Relaxed structures from a DFT study of interstitial Na at the Te core of the 30° Shockley partial in ZnTe (F-43m)

They can include metastable forms and reference structures, such as a clean host or a free molecule. Learned potentials proposed many of the starting structures, and made any amorphous part.

The defect in the dipole's cell (NaTe288Zn288, charge +1), relaxed in r2SCAN:
577
Lattice="23.1802 -21.2111 1.0321 21.8721 21.2111 -1.1864 0 0 17.2967" pbc="T T T"
Te 11.881 10.124 -0.547
Zn 29.393 11.069 -0.539
Te 29.392 13.693 -0.508
Te 16.95 6.607 -0.371
Zn 26.933 7.528 -0.413
Te 19.418 10.136 -0.377
Te 26.911 10.162 -0.437
Zn 14.391 10.997 -0.441
Zn 21.915 11.022 -0.377
Te 14.412 13.664 -0.439
Te 21.92 13.669 -0.359
Zn 16.925 14.537 -0.367
Zn 24.418 14.562 -0.394
Zn 24.527 3.981 -0.258
Te 24.46 6.621 -0.346
Zn 19.446 7.486 -0.34
Te 24.451 17.206 -0.326
Zn 19.497 18.093 -0.274
Te 22.06 3.082 -0.229
Zn 22.242 0.441 -0.059
Zn 29.673 0.505 -0.064
Te 12.423 -0.51 -0.002
Te 27.244 -0.456 -0.044
Te 19.775 -0.45 -0.04
Zn 14.852 0.424 -0.019
Te 24.941 -3.977 0.129
Zn 19.907 -3.093 0.112
Te 17.43 -3.979 0.169
Zn 27.433 -3.108 0.16
Te 15.007 -7.507 0.344
Te 30.055 -7.496 0.298
Te 32.578 -3.918 0.284
Zn 12.445 -3.147 0.298
Zn 32.562 -6.612 0.384
Zn 10.022 -6.652 0.571
Te 9.986 -4.04 0.605
Zn 35.116 -3.14 0.649
Te 40.158 -4.016 0.737
Zn 5.083 -3.121 0.793
Te 35.356 -0.451 0.935
Te 42.813 -0.459 0.888
Zn 40.354 0.456 0.947
Te 5.147 -0.464 0.963
Zn 2.702 0.464 1.018
Te 40.551 3.099 1.172
Zn 5.511 3.981 1.295
Zn 35.691 4.101 1.324
Te 35.679 6.709 1.394
Zn 33.166 0.734 1.537
Zn 8.101 7.483 1.523
Te 10.706 3.015 1.626
Te 33.182 3.291 1.594
Zn 30.658 7.587 1.604
Te 30.654 10.204 1.608
Te 13.164 6.589 1.699
Te 28.198 6.65 1.745
Te 15.653 10.128 1.731
Zn 25.658 11.041 1.733
Zn 28.155 14.572 1.673
Zn 13.203 3.925 1.773
Zn 28.231 4.021 1.824
Te 20.711 6.612 1.832
Zn 15.669 7.468 1.776
Zn 23.197 7.502 1.815
Te 23.169 10.145 1.783
Zn 18.157 11.006 1.781
Te 18.171 13.662 1.795
Te 25.659 13.68 1.756
Zn 20.676 14.549 1.809
Te 18.308 3.079 1.908
Te 25.789 3.086 1.914
Zn 20.789 3.966 1.92
Te 20.721 17.2 1.878
Zn 23.227 18.104 1.852
Te 23.509 -0.453 2.119
Te 30.971 -0.442 2.126
Zn 11.11 0.379 2.066
Zn 18.52 0.437 2.111
Zn 25.971 0.449 2.096
Te 16.061 -0.457 2.175
Te 26.157 -18.103 2.277
Zn 21.185 -17.207 2.305
Te 21.175 -3.975 2.283
Te 28.734 -3.973 2.349
Zn 16.17 -3.101 2.329
Zn 23.659 -3.098 2.274
Te 21.25 -14.563 2.386
Te 28.756 -14.576 2.411
Zn 23.756 -13.678 2.375
Te 23.775 -11.028 2.4
Zn 26.28 -10.158 2.425
Zn 18.784 -10.134 2.43
Te 18.751 -7.497 2.409
Te 26.27 -7.501 2.39
Zn 21.241 -6.619 2.367
Zn 28.774 -6.641 2.446
Zn 31.24 -3.12 2.396
Zn 16.308 -13.64 2.47
Te 31.3 -11.06 2.527
Te 16.289 -11.013 2.505
Zn 13.754 -6.634 2.517
Te 13.706 -4.006 2.457
Zn 33.808 -10.188 2.629
Te 33.82 -7.508 2.57
Zn 11.283 -10.148 2.665
Te 11.272 -7.529 2.706
Zn 36.34 -6.67 2.749
Te 36.387 -3.997 2.813
Zn 8.803 -3.111 2.822
Te 6.304 -4.007 2.929
Zn 38.923 -3.128 2.903
Te 8.843 -0.486 3.107
Te 39.083 -0.464 3.091
Zn 6.432 0.489 3.096
Zn 36.656 0.508 3.12
Zn 44.056 0.456 3.067
Te 1.461 -0.45 3.165
Zn 39.352 4.021 3.347
Te 6.781 3.111 3.448
Te 36.847 3.127 3.459
Zn 34.431 7.577 3.578
Zn 9.361 3.938 3.702
Te 9.354 6.6 3.701
Te 31.927 6.733 3.749
Zn 31.888 4.131 3.776
Zn 11.877 7.448 3.843
Te 11.881 10.126 3.779
Zn 29.393 11.066 3.786
Te 29.391 13.688 3.819
Zn 26.933 7.527 3.911
Te 19.413 10.133 3.947
Te 26.911 10.16 3.887
Zn 14.389 10.996 3.885
Zn 21.91 11.02 3.947
Te 14.41 13.663 3.886
Zn 24.416 14.563 3.929
Te 14.521 3.059 3.973
Te 29.493 3.122 3.992
Zn 17.012 3.95 4.046
Te 16.94 6.602 3.954
Te 24.459 6.62 3.979
Zn 19.437 7.482 3.985
Te 21.917 13.667 3.965
Zn 16.923 14.534 3.958
Te 24.45 17.207 3.994
Zn 19.491 18.09 4.049
Te 22.059 3.08 4.097
Zn 24.526 3.98 4.067
Te 12.356 -0.486 4.322
Te 19.779 -0.452 4.288
Te 27.243 -0.456 4.28
Zn 14.794 0.433 4.332
Zn 22.243 0.44 4.266
Zn 29.672 0.505 4.26
Zn 19.905 -3.094 4.437
Te 22.403 -18.108 4.457
Zn 24.922 -17.213 4.451
Te 24.996 -14.563 4.533
Te 22.501 -7.499 4.534
Zn 24.998 -6.63 4.541
Te 17.43 -3.981 4.494
Te 24.939 -3.977 4.453
Zn 27.431 -3.108 4.485
Te 17.52 -14.555 4.618
Zn 20.021 -13.667 4.556
Zn 27.514 -13.697 4.579
Te 20.025 -11.025 4.587
Te 27.538 -11.037 4.594
Zn 22.523 -10.146 4.561
Te 30.056 -7.503 4.626
Zn 17.492 -6.618 4.573
Te 32.578 -3.919 4.609
Zn 12.447 -3.104 4.622
Zn 30.052 -10.178 4.683
Zn 15.038 -10.136 4.678
Te 15.01 -7.509 4.671
Zn 32.561 -6.614 4.709
Te 12.544 -11.017 4.806
Zn 10.019 -6.655 4.889
Te 10.001 -4.041 4.949
Zn 35.116 -3.14 4.974
Te 40.154 -4.018 5.061
Zn 5.081 -3.102 5.109
Te 5.167 -0.452 5.221
Te 42.796 -0.461 5.212
Te 35.358 -0.451 5.261
Zn 2.723 0.459 5.334
Zn 40.341 0.457 5.271
Zn 10.04 0.297 5.423
Te 40.546 3.099 5.495
Zn 5.522 3.969 5.618
Zn 35.691 4.1 5.649
Te 35.679 6.709 5.72
Te 10.59 2.96 5.846
Zn 33.168 0.732 5.865
Te 33.183 3.29 5.918
Zn 8.111 7.452 5.87
Zn 30.657 7.584 5.928
Te 30.654 10.2 5.933
Te 13.13 6.524 6.019
Zn 28.14 14.563 5.997
Zn 13.138 3.826 6.085
Zn 28.231 4.019 6.148
Te 28.197 6.648 6.069
Zn 15.632 7.434 6.1
Zn 23.192 7.496 6.138
Te 15.639 10.103 6.055
Te 23.162 10.138 6.106
Zn 18.143 10.992 6.105
Zn 25.651 11.033 6.057
Te 18.164 13.65 6.119
Te 25.648 13.669 6.079
Zn 20.668 14.542 6.131
Te 18.299 3.073 6.228
Te 25.789 3.084 6.238
Zn 20.779 3.961 6.243
Te 20.706 6.607 6.154
Te 20.713 17.194 6.2
Zn 23.219 18.098 6.169
Te 23.508 -0.454 6.445
Te 30.971 -0.442 6.449
Zn 18.501 0.43 6.43
Zn 25.97 0.447 6.421
Te 16.047 -0.459 6.498
Te 26.158 -18.107 6.605
Zn 21.18 -17.205 6.627
Te 21.173 -3.975 6.609
Zn 16.153 -3.1 6.647
Zn 23.657 -3.099 6.599
Te 21.248 -14.562 6.709
Te 28.758 -14.584 6.746
Zn 23.755 -13.677 6.697
Te 23.774 -11.028 6.723
Zn 26.279 -10.158 6.748
Te 18.749 -7.496 6.735
Te 26.269 -7.502 6.713
Zn 21.239 -6.619 6.692
Te 28.733 -3.973 6.673
Zn 31.239 -3.121 6.72
Zn 16.308 -13.64 6.795
Te 16.288 -11.013 6.83
Zn 18.783 -10.133 6.754
Zn 13.75 -6.62 6.836
Zn 28.773 -6.641 6.77
Te 13.695 -4 6.787
Te 31.302 -11.08 6.861
Te 33.819 -7.511 6.896
Zn 11.284 -10.154 6.984
Zn 33.805 -10.192 6.954
Te 11.273 -7.539 7.021
Zn 36.338 -6.672 7.074
Te 36.387 -3.999 7.139
Zn 8.759 -3.078 7.12
Te 6.28 -4.024 7.246
Zn 38.922 -3.129 7.229
Te 39.085 -0.465 7.421
Zn 6.476 0.367 7.379
Zn 36.658 0.507 7.448
Zn 44.044 0.456 7.383
Te 1.446 -0.455 7.468
Te 8.867 -0.529 7.538
Zn 39.352 4.02 7.673
Te 6.764 3.036 7.769
Te 36.848 3.127 7.785
Zn 34.43 7.579 7.904
Zn 9.342 3.794 8.007
Te 9.364 6.505 8.037
Zn 31.888 4.13 8.1
Te 31.927 6.732 8.074
Te 11.876 10.108 8.098
Zn 29.388 11.059 8.109
Te 29.385 13.679 8.14
Zn 11.866 7.427 8.155
Zn 26.93 7.522 8.235
Te 26.906 10.154 8.211
Zn 14.383 10.987 8.206
Te 14.408 13.656 8.209
Te 14.495 3.013 8.29
Te 29.493 3.121 8.316
Te 16.931 6.587 8.273
Te 24.456 6.616 8.302
Zn 19.427 7.472 8.306
Te 19.407 10.124 8.27
Zn 21.904 11.013 8.269
Te 21.909 13.66 8.288
Zn 16.921 14.531 8.281
Zn 24.406 14.554 8.25
Te 24.432 17.197 8.317
Te 22.056 3.078 8.418
Zn 16.974 3.93 8.356
Zn 24.524 3.977 8.39
Zn 19.494 18.091 8.374
Te 12.32 -0.541 8.582
Te 19.771 -0.452 8.609
Te 27.245 -0.457 8.604
Zn 22.236 0.437 8.588
Zn 29.673 0.504 8.584
Zn 14.722 0.347 8.667
Te 22.396 -18.109 8.779
Zn 24.912 -17.213 8.765
Te 17.424 -3.979 8.817
Te 24.939 -3.979 8.777
Zn 19.899 -3.095 8.761
Zn 27.431 -3.109 8.809
Te 17.52 -14.555 8.943
Te 24.993 -14.563 8.856
Zn 20.021 -13.668 8.881
Zn 27.509 -13.692 8.898
Te 20.025 -11.026 8.911
Te 27.536 -11.034 8.918
Zn 22.523 -10.147 8.885
Te 22.501 -7.5 8.858
Zn 17.487 -6.616 8.898
Zn 24.997 -6.631 8.865
Te 32.578 -3.92 8.934
Zn 30.051 -10.178 9.004
Zn 15.035 -10.134 9.002
Te 15.003 -7.507 8.993
Te 30.055 -7.503 8.95
Zn 32.561 -6.614 9.033
Zn 12.461 -3.083 8.992
Te 12.541 -11.015 9.132
Zn 10.018 -6.673 9.203
Te 10.007 -4.075 9.228
Zn 35.116 -3.141 9.298
Te 40.155 -4.02 9.386
Zn 5.062 -3.123 9.424
Te 5.093 -0.469 9.494
Te 42.811 -0.461 9.544
Te 35.357 -0.452 9.586
Zn 2.667 0.458 9.647
Zn 40.352 0.454 9.6
Te 40.548 3.098 9.82
Zn 5.481 3.978 9.862
Zn 35.691 4.101 9.974
Te 35.678 6.709 10.045
Zn 33.168 0.732 10.191
Te 10.695 2.974 10.244
Te 33.182 3.29 10.243
Zn 8.113 7.442 10.162
Te 13.158 6.57 10.341
Zn 30.656 7.583 10.252
Te 30.651 10.199 10.257
Zn 28.132 14.549 10.316
Zn 13.19 3.899 10.4
Te 28.196 6.647 10.393
Zn 15.66 7.457 10.421
Te 15.649 10.119 10.378
Te 23.159 10.136 10.43
Zn 18.152 11.001 10.429
Zn 25.648 11.027 10.38
Te 18.169 13.657 10.443
Te 25.641 13.663 10.402
Te 18.295 3.072 10.541
Zn 28.231 4.018 10.472
Te 20.703 6.605 10.476
Zn 23.189 7.494 10.461
Zn 20.674 14.546 10.457
Te 20.719 17.198 10.527
Zn 23.226 18.101 10.498
Te 25.788 3.084 10.561
Zn 20.776 3.959 10.562
Zn 11.038 0.308 10.656
Zn 25.971 0.447 10.744
Te 16.058 -0.47 10.822
Te 23.509 -0.454 10.765
Te 30.971 -0.443 10.774
Zn 18.508 0.432 10.76
Te 26.137 -18.11 10.928
Te 21.173 -3.976 10.931
Zn 23.657 -3.099 10.922
Zn 21.182 -17.206 10.954
Te 21.249 -14.563 11.035
Zn 23.754 -13.678 11.021
Te 23.773 -11.028 11.048
Te 26.269 -7.502 11.038
Zn 21.238 -6.62 11.015
Te 28.733 -3.974 10.997
Zn 16.166 -3.105 10.983
Zn 31.239 -3.121 11.044
Te 28.755 -14.586 11.064
Zn 16.307 -13.64 11.118
Zn 26.279 -10.159 11.074
Zn 18.782 -10.135 11.078
Te 18.749 -7.498 11.057
Zn 28.773 -6.642 11.094
Te 13.71 -4.024 11.122
Te 31.303 -11.09 11.178
Te 16.287 -11.013 11.153
Te 33.819 -7.515 11.218
Zn 13.749 -6.645 11.172
Zn 11.281 -10.154 11.313
Zn 33.806 -10.198 11.273
Te 11.266 -7.538 11.351
Zn 36.338 -6.674 11.396
Zn 8.757 -3.192 11.39
Te 36.387 -4 11.462
Te 6.26 -4.037 11.566
Zn 38.923 -3.13 11.552
Te 8.778 -0.614 11.585
Zn 6.405 0.417 11.57
Te 39.086 -0.466 11.745
Zn 44.064 0.454 11.721
Te 1.471 -0.452 11.821
Zn 36.659 0.507 11.771
Zn 39.353 4.02 11.997
Te 6.774 3.108 12.06
Te 36.848 3.127 12.109
Zn 34.429 7.579 12.229
Zn 9.405 3.92 12.307
Zn 31.887 4.131 12.425
Te 9.372 6.573 12.369
Te 31.927 6.733 12.399
Te 11.883 10.125 12.425
Zn 29.39 11.064 12.433
Zn 11.893 7.45 12.48
Te 26.908 10.157 12.534
Zn 14.392 10.997 12.53
Te 14.412 13.664 12.533
Te 29.386 13.686 12.464
Te 14.527 3.045 12.61
Te 29.492 3.122 12.641
Te 16.943 6.598 12.599
Te 24.458 6.618 12.625
Zn 19.439 7.481 12.631
Zn 26.932 7.525 12.559
Te 19.415 10.133 12.595
Zn 21.912 11.022 12.594
Te 21.919 13.67 12.613
Zn 16.925 14.535 12.606
Zn 24.418 14.567 12.576
Te 24.455 17.214 12.643
Te 22.057 3.08 12.74
Zn 17.015 3.943 12.683
Zn 24.524 3.979 12.713
Zn 19.497 18.091 12.7
Te 19.785 -0.454 12.93
Te 27.243 -0.455 12.928
Zn 22.248 0.44 12.912
Zn 29.672 0.504 12.908
Te 12.315 -0.491 12.984
Zn 14.765 0.399 12.954
Te 22.402 -18.108 13.107
Zn 24.917 -17.209 13.101
Te 17.434 -3.986 13.146
Te 24.939 -3.977 13.101
Zn 19.908 -3.096 13.086
Zn 27.431 -3.107 13.132
Te 24.994 -14.561 13.182
Zn 20.02 -13.668 13.205
Zn 27.511 -13.698 13.226
Te 20.024 -11.026 13.235
Te 27.538 -11.039 13.242
Zn 22.522 -10.146 13.209
Te 22.501 -7.499 13.181
Zn 17.493 -6.623 13.224
Zn 24.997 -6.629 13.188
Te 17.52 -14.556 13.266
Zn 30.054 -10.185 13.324
Zn 15.037 -10.143 13.33
Te 15.011 -7.517 13.324
Te 30.056 -7.509 13.272
Te 32.578 -3.921 13.257
Zn 12.436 -3.114 13.261
Zn 32.561 -6.616 13.355
Te 12.54 -11.015 13.458
Zn 10.017 -6.661 13.533
Te 9.985 -4.05 13.557
Zn 35.116 -3.142 13.621
Te 40.158 -4.017 13.711
Zn 5.088 -3.092 13.752
Te 35.357 -0.452 13.909
Te 42.809 -0.461 13.869
Te 5.213 -0.43 13.861
Zn 40.351 0.456 13.923
Na 8.297 1.179 13.921
Zn 2.75 0.461 13.982
Te 40.549 3.099 14.144
Zn 5.523 3.972 14.257
Zn 35.691 4.101 14.298
Te 35.679 6.709 14.369
Zn 33.168 0.733 14.512
Zn 8.111 7.457 14.519
Te 10.732 3.019 14.602
Te 33.182 3.29 14.567
Zn 30.657 7.587 14.576
Te 30.653 10.204 14.581
Zn 28.142 14.565 14.641
Zn 13.275 3.919 14.745
Te 13.164 6.58 14.673
Te 28.197 6.65 14.717
Zn 15.671 7.466 14.748
Te 15.653 10.126 14.704
Zn 25.655 11.036 14.704
Te 25.651 13.673 14.728
Zn 28.231 4.021 14.796
Te 20.712 6.611 14.801
Zn 23.197 7.5 14.786
Te 23.166 10.142 14.754
Zn 18.158 11.006 14.753
Te 18.173 13.662 14.768
Zn 20.679 14.55 14.781
Zn 23.235 18.104 14.822
Te 18.308 3.078 14.872
Te 25.788 3.086 14.885
Zn 20.789 3.965 14.889
Te 20.727 17.201 14.851
Te 16.067 -0.462 15.117
Te 23.511 -0.452 15.093
Te 30.971 -0.442 15.098
Zn 11.059 0.32 15.145
Zn 18.524 0.437 15.071
Zn 25.972 0.449 15.07
Zn 23.661 -3.098 15.248
Te 26.166 -18.102 15.252
Zn 21.182 -17.206 15.278
Zn 23.753 -13.676 15.346
Zn 21.242 -6.62 15.341
Te 21.177 -3.976 15.258
Te 28.733 -3.972 15.319
Zn 16.166 -3.104 15.3
Te 21.248 -14.563 15.358
Te 28.762 -14.585 15.393
Zn 16.309 -13.643 15.444
Te 23.773 -11.027 15.371
Zn 26.278 -10.157 15.395
Zn 18.784 -10.136 15.404
Te 18.752 -7.499 15.384
Te 26.269 -7.501 15.36
Zn 28.773 -6.64 15.413
Te 13.698 -4.006 15.42
Zn 31.239 -3.121 15.367
Te 31.304 -11.079 15.507
Te 16.29 -11.016 15.48
Te 33.82 -7.509 15.543
Zn 13.748 -6.635 15.486
Zn 33.808 -10.189 15.601
Zn 11.281 -10.146 15.637
Te 11.266 -7.527 15.678
Zn 36.339 -6.67 15.721
Zn 8.77 -3.127 15.729
Te 36.388 -3.998 15.786
Te 6.279 -4.015 15.894
Zn 38.924 -3.129 15.876
Zn 44.074 0.455 16.036
Te 39.085 -0.465 16.068
Te 1.486 -0.449 16.128
Zn 6.417 0.374 16.144
Zn 36.657 0.507 16.094
Te 8.839 -0.591 16.28
Zn 39.353 4.019 16.322
Te 6.789 3.06 16.429
Te 36.848 3.126 16.432
Zn 34.43 7.582 16.552
Zn 9.387 3.86 16.71
Zn 31.887 4.132 16.748
Te 9.367 6.547 16.697
Te 31.927 6.735 16.722
Zn 11.878 7.448 16.814
Te 14.543 3.06 16.961
Te 29.492 3.123 16.965
Zn 17.031 3.956 17.016
Te 22.406 -18.108 17.428
Zn 24.922 -17.209 17.418
Te 24.994 -14.56 17.503
Zn 20.022 -13.668 17.53
Zn 27.507 -13.689 17.546
Zn 22.525 -10.147 17.534
Te 22.503 -7.5 17.507
Zn 17.492 -6.618 17.546
Zn 25 -6.63 17.513
Te 17.522 -14.557 17.592
Te 20.027 -11.026 17.56
Te 27.537 -11.031 17.564
Zn 30.049 -10.167 17.646
Zn 15.037 -10.136 17.651
Te 12.541 -11.011 17.78
